Simulation summary

Formula; Symmetry; Theory; Result
AgPdV₃; I4mm, No. 107; DFT (r2SCAN); "C11 178 GPa; C12 120 GPa; C13 120 GPa; C33 166 GPa; C44 77.9 GPa; C66 58.9 GPa"
VInF₃; Pm-3m, No. 221; r2SCAN+U; "C11 153 GPa; C12 42.2 GPa; C44 18.5 GPa"